First-principles data

Within r2SCAN, an In atom (bonded to 4 O; to 5 O without the defect; 2.32 Å from the defect) at an O vacancy (charge +2; the missing O was bonded to 2 In and 1 Ga; nearest metals In at 2.1 Å, In at 2.3 Å, Ga at 2.7 Å, Ga at 3.3 Å and Ga at 3.9 Å) in a-InGaZnO4 at a low density of 4.75 g/cm³ (remark: not checked against measurements; a learned potential made the glass; without the cell's charged background, about 0.2 eV higher per unit of positive charge; with the core hole its sign may differ) is found to have an initial-state In 1s core-level binding energy shift relative to the In average in the defect-free film of -0.05 eV and an In 1s binding energy shift in the initial-state approximation, relative to the same atom without the defect of 0.08 eV.